We ran r²SCAN+U on NaTlUF6 in P-31c and found that its modulus of the U atomic spin moment with SO coupling is 1.57 Bohr magnetons and its net spin magnetic moment including spin–orbit interaction is 1.90 μB per formula unit. When LaCuAlSi₂ (lanthanum copper aluminum silicide) in I4̄m2, no. 119 is calculated with r²SCAN, the D(EF) is 0.40 per eV per atom. We ran r²SCAN+rVV10 on La4SnAsTe2 in P2/m and found that its perceptual lightness L* is 64, its a* is -3, its yellowness (b*) is -2 and its C* is 4. When Zr₂AuGe₂ (zirconium gold germanide) in P4/mbm, no. 127 is calculated with r²SCAN, the λ at the reflectance dip is 560 nm and the reflectance at the dip minimum is 47 %. We ran r²SCAN on Rb2K2OsO4 in C2/m and found that its average net Bader charge per Rb atom is 0.82 e, its average net Bader charge per K atom is 0.82 e, its average net Bader charge per Os atom is 1.54 e and its average net Bader charge per O atom is -1.21 e. When YMnW₂O₈ (yttrium manganese tungsten oxide) in P1̄, no. 2 is calculated with r²SCAN+U, the conduction-band effective mass at 18° to the b direction is 3.6 mₑ and the effective electron mass at 18° to the a* axis is 4.2 mₑ. When La₂Fe₂O₃S₂ in I4/mmm, no. 139 is calculated with GW (G0W0 from r²SCAN), the theoretical energy band gap is 1.32 eV. We ran r²SCAN on YPdZnGe₂ (yttrium palladium zinc germanide) in I4̄m2, no. 119 and found that its nearest-neighbour spacing d(Ge–Ge) is 2.43 angstrom, its shortest Pd–Ge bond length is 2.52 angstrom, its shortest Zn–Ge bond length is 2.52 angstrom and its shortest Y–Ge bond length is 3.14 angstrom. When Gd[B(OH)₄](SO₄)·2H₂O in P2₁/m, no. 11 is calculated with HSE06, the theoretical energy band gap is 7.47 eV. When the Hf-Cu-Al compound Hf₂CuAl₃ in R3̄m, no. 166 is calculated with r²SCAN (remark: metallic, and in good metals electrons carry most of the heat), the bulk modulus divided by modulus of rigidity is 1.39, the longitudinal sound velocity is 5.58 km s⁻¹, the S-wave velocity VS is 3.39 km s⁻¹, the average acoustic velocity is 3.74 km s⁻¹, the Debye temperature θD is 438 K and the κph,min is 1.1 W/mK. We ran r²SCAN+U on Fe2GeO5 in P-1 and found that its average net Bader charge per Fe atom is 1.97 e, its average net Bader charge per Ge atom is 2.48 e and its average net Bader charge per O atom is -1.28 e. We ran r²SCAN on LaRhIrGe₂ (lanthanum rhodium iridium germanide) in I4̄m2, no. 119 and found that its theoretical energy band gap is 0.00 eV.